Computed values

[r²SCAN] Al adatom on the Al/Rh-terminated (211) surface of CsCl-type RhAl, ideal bulk termination (remark: not checked against measurements; this ideal face wouldn't be stable in equilibrium): attempt frequency ν0 (Vineyard) along [011̄] = 17 THz, imaginary frequency at the top of the migration barrier along [011̄], given as a positive number = 0.6 THz
[r²SCAN] Al adatom on Al/Lu-terminated C15 Al2Lu(110), most stable termination, unreconstructed (remark: not checked against measurements; uses lower magnetic states in which it wasn't relaxed; a lower electronic state may exist; this ideal face wouldn't be stable in equilibrium): attempt frequency ν0 (Vineyard) along [1̄10] = 47 THz, imaginary frequency at the top of the migration barrier along [1̄10], given as a positive number = 3.2 THz
[r²SCAN] the Al adatom on Al/Sc-terminated L12 Al3Sc(100), ideal cut, lowest-energy termination (remark: not checked against measurements): Vineyard effective frequency = 20 THz, modulus of the imaginary vibrational frequency at the saddle point = 1.3 THz
[r²SCAN] Ni adatom on Si-terminated fluorite NiSi2(311), most stable termination, unreconstructed (remark: not checked against measurements; its lowest form is Ni on Si's site plus Si adatom; a lower path may exist; a lower form of the defect may exist; this ideal face wouldn't be stable in equilibrium): attempt frequency ν0 (Vineyard) along [01̄1] = 81 THz, imaginary frequency at the top of the migration barrier along [01̄1], given as a positive number = 3.4 THz
[r²SCAN] calcium vacancy on the calcium-terminated (111) face of C15-type Al₂Ca, as-cleaved surface cell kept, top atoms shifted to the lowest minimum found (remark: not checked against measurements; this form of the face wouldn't be stable in equilibrium): Vineyard effective frequency = 3.7 THz, modulus of the imaginary vibrational frequency at the saddle point = 1.7 THz
[r²SCAN] Al adatom on Al-terminated Cmmm Al2Ti(001), lowest-energy bulk-like termination, cell with a < b (remark: not checked against measurements; this ideal face wouldn't be stable in equilibrium): attempt frequency ν0 (Vineyard) along [100] = 6.1 THz, imaginary frequency at the top of the migration barrier along [100], given as a positive number = 0.7 THz
[r²SCAN] Si(ads) on the CrB-type LuSi(010) surface (Lu termination), most stable termination, unreconstructed (remark: not checked against measurements; this ideal face wouldn't be stable in equilibrium): Vineyard pre-exponential factor of the jump rate across [001] = 20 THz, magnitude of the imaginary mode frequency at the saddle point for the hop across [001] = 2.4 THz
[r²SCAN] the Al vacancy on Al-terminated D022 Al3Ta(101), ideal cut, lowest-energy termination (remark: not checked against measurements; this ideal face wouldn't be stable in equilibrium): attempt frequency ν0 (Vineyard) along [010] = 3.2 THz, imaginary frequency at the top of the migration barrier along [010], given as a positive number = 2.0 THz
[r²SCAN] the Al adatom on Al-terminated D513 Cu2Al3(0001), top atoms shifted to the lowest form found in the cut's own cell (remark: not checked against measurements; this form of the face wouldn't be stable in equilibrium): Vineyard effective frequency = 43 THz, modulus of the imaginary vibrational frequency at the saddle point = 1.1 THz
[r²SCAN] Al₃Pd₂ in P3̄m1, No. 164, V_PdV_Al (remark: not checked against measurements; a lower path may exist; an unusually large prefactor, for which the harmonic approximation is untested): in-plane attempt frequency ν* (Vineyard), basal plane = 1800 THz
[r²SCAN] Si adatom on the MnP-type PdSi(100) surface with Si termination, ideal bulk termination (remark: not checked against measurements; a lower path may exist; another, rearranged cut of this plane is lower; this ideal face wouldn't be stable in equilibrium): attempt frequency ν0 (Vineyard) along [010] = 5.9 THz, imaginary frequency at the top of the migration barrier along [010], given as a positive number = 3.5 THz
[r²SCAN] the Ca vacancy on Ca-terminated CrB-type CaSi(010), ideal cut, lowest-energy termination (remark: not checked against measurements; uses lower magnetic states in which it wasn't relaxed): attempt frequency ν0 (Vineyard) along [001] = 9.2 THz, imaginary frequency at the top of the migration barrier along [001], given as a positive number = 2.6 THz
[r²SCAN] single Ta vacancy at the mixed Si/Ta-terminated Ta₂Si(110) surface (CuAl₂ type), most stable termination, unreconstructed (remark: not checked against measurements; this ideal face wouldn't be stable in equilibrium): attempt frequency ν0 (Vineyard) along [001] = 33 THz, imaginary frequency at the top of the migration barrier along [001], given as a positive number = 1.6 THz
[r²SCAN] adatom of gold on the P21/m-phase AuAl(101̄) surface terminated by both Al and Au atoms, ideally truncated crystal, lowest-energy surface termination, cell angle beta of 92 degrees (remark: not checked against measurements; a lower path may exist; may depend on the cell's size; this ideal face wouldn't be stable in equilibrium): Vineyard pre-exponential factor of the jump rate across [010] = 15 THz, magnitude of the imaginary mode frequency at the saddle point for the hop across [010] = 0.6 THz
[r²SCAN] Si vacancy on the Hf/Si-terminated (001) surface of C49 HfSi₂, ideal bulk termination (remark: not checked against measurements; this ideal face wouldn't be stable in equilibrium): Vineyard pre-exponential factor of the jump rate across [100] = 38 THz, magnitude of the imaginary mode frequency at the saddle point for the hop across [100] = 2.5 THz
[r²SCAN] Cu vacancy on Al-terminated C2/m CuAl(11-1), topmost atoms moved to the most stable positions found in the ideal cut's cell, axes with β = 125° (remark: not checked against measurements; its lowest form is Al vacancy plus Al on Cu's site; a lower path may exist; this form of the face wouldn't be stable in equilibrium): attempt frequency ν0 (Vineyard) along [11̄0] = 22 THz, imaginary frequency at the top of the migration barrier along [11̄0], given as a positive number = 1.9 THz
[r²SCAN] the Sc vacancy on Sc/Si-terminated CrB-type ScSi(010), ideal cut, lowest-energy termination (remark: not checked against measurements; uses lower magnetic states in which it wasn't relaxed): Vineyard pre-exponential factor of the jump rate across [001] = 21 THz, magnitude of the imaginary mode frequency at the saddle point for the hop across [001] = 3.5 THz
[r²SCAN] the Al vacancy on Al-terminated θ-CuAl2(211), ideal cut, lowest-energy termination (remark: not checked against measurements; this ideal face wouldn't be stable in equilibrium): Vineyard pre-exponential factor of the jump rate across [1̄11] = 14 THz, magnitude of the imaginary mode frequency at the saddle point for the hop across [1̄11] = 2.5 THz
[r²SCAN] Mo vacancy on Mo/Si-terminated A15 Mo3Si(100), most stable termination, unreconstructed (remark: not checked against measurements): Vineyard attempt frequency (along the faster of two perpendicular surface axes) = 120 THz, magnitude of the saddle's imaginary frequency (along the faster of two perpendicular surface axes) = 3.2 THz
[r²SCAN] Al₃Ir in P6₃/mmc, No. 194, Al self-interstitial (remark: not checked against measurements; may depend on the cell's size; may not be converged with the cell's size; uses lower magnetic states in which it wasn't relaxed; the crystal distorts easily, so it may depend on the cell; an unusually large prefactor, for which the harmonic approximation is untested): attempt frequency ν* along the c axis (Vineyard) = 410000 THz
[r²SCAN] Al adatom on Al/Au-terminated fluorite AuAl2(110), ideal bulk termination (remark: not checked against measurements; this ideal face wouldn't be stable in equilibrium): Vineyard pre-exponential factor of the jump rate across [1̄10] = 6.3 THz, magnitude of the imaginary mode frequency at the saddle point for the hop across [1̄10] = 2.2 THz
[r²SCAN] adsorbed Hf atom on Al/Hf-terminated HfAl(001) (CrB type), ideal bulk termination (remark: not checked against measurements; its lowest form is Hf on Al's site plus Al adatom; a lower path may exist; uses lower magnetic states in which it wasn't relaxed; this ideal face wouldn't be stable in equilibrium): Vineyard pre-exponential factor of the jump rate across [100] = 27 THz, magnitude of the imaginary mode frequency at the saddle point for the hop across [100] = 1.1 THz
[r²SCAN] Rh-site vacancy at the Si-terminated surface of the MnP-type RhSi(001) slab, most stable termination, unreconstructed (remark: not checked against measurements; a lower path may exist; may depend on the cell's size; this ideal face wouldn't be stable in equilibrium): Vineyard pre-exponential factor of the jump rate across [010] = 5.5 THz, magnitude of the imaginary mode frequency at the saddle point for the hop across [010] = 3.8 THz
[r²SCAN] the Ru adatom on Ru/Si-terminated CsCl-type RuSi(110), ideal cut (remark: not checked against measurements; its lowest form is Ru on Si's site plus Si adatom; uses lower magnetic states in which it wasn't relaxed): Vineyard pre-exponential factor of the jump rate across [001] = 0.80 THz, magnitude of the imaginary mode frequency at the saddle point for the hop across [001] = 1.4 THz